Calculated properties

SrPdNiAl5 [Imm2] / optPBE-vdW / density of states within about 0.2 eV of the Fermi level: 0.333 states/eV per atom
(001) orthorhombic perovskite CaCrO3 surface, d_slab = 10.5 Å / vdW-DF-C09 (remark: not the ground state) / net magnetic moment: 0.40 μB per atom
HfPdZn4 [P6/mmm] / LDA / density of states within about 0.4 eV of the Fermi level: 0.353 states/eV per atom
In2NSb [Pmc2_1] / GGA-PBEsol / volume: 23.5 Å³ per atom
CaAl2O4 [P2_1/m], Ge-on-O substitution (GeO) (site 2 of 4), on 1 of 32 sublattice sites / HSE / computed widest gap near the Fermi level: 2.537 eV / computed gap between filled and empty levels: 2.537 eV
(110) Bi2Ti2O7 surface [C2/m], d_slab = 5.6 Å / HSE / ionization potential: 7.47 eV
Cd2Zn5Te7 [R3m] / HSE12 / computed widest gap near the Fermi level: 2.085 eV / computed gap between filled and empty levels: 2.085 eV
MgTaIrZn [F-43m], (110) surface, 13.3 Å film / LDA (remark: doubtful: it includes the strain energy of another functional's geometry) / surface energy: 2.01 J/m²
SiC2N4 [Pn-3m], Pt-on-Si substitution (PtSi), on 1 of 8 sublattice sites / vdW-DF2 (remark: doubtful: it includes the strain energy of another functional's geometry) / substitution energy: 8.54 eV
AlGaTe5 [P1] / PET-OMAD-S+D3(BJ) (machine-learned potential) / volume: 28.4 Å³ per atom
(10-11) Co2Cu2Al surface [R-3m], d_slab = 4.4 Å / GGA-PBEsol / mean distance to the nearest neighbour: 2.368 Å / distance between the film's outermost nuclei: 3.614 Å / shortest distance between two atoms: 2.296 Å
(10-10) W6Ag surface [R-3], d_slab = 6.9 Å / mTASK / density of states within about 0.2 eV of the Fermi level: 0.654 states/eV per atom
ordered Mg0.4Cd0.2Zn0.4O [I-4m2], La-on-Mg substitution (LaMg), on 1 of 10 sublattice sites / HSE / computed widest gap near the Fermi level: 2.485 eV / computed gap between filled and empty levels: 0.000 eV
(100) Mg2YAu surface [Cmcm], d_slab = 10.9 Å / LDA (remark: doubtful: it includes the strain energy of another functional's geometry) / surface energy: 1.22 J/m²
ordered Sn0.5Ge0.5Se [P2_1/m], two-dimensional crystal, 1 layer thick / rVV10 / electron affinity: 3.56 eV
MnIr2Co [P4/mmm], neutral Co vacancy, 32-atom cell / r²SCAN / density of states within about 0.4 eV of the Fermi level: 0.985 states/eV per atom / spin polarisation near the Fermi level: 8.85 % / net spin moment of the cell: 42.34 μB / largest spin moment on one atom: 3.475 μB